DFT results

Within r²SCAN+D3(BJ), a 2D sheet of orthorhombic neptunium triiodide (Cmcm) (layer count 1) is found to have a net magnetization of 1.0 μB per atom.
Within rev-vdW-DF2, a 2D sheet of monoclinic bismuth bromide (P2₁/c) (layer count 1) is found to have an ionization potential of 7.3 eV.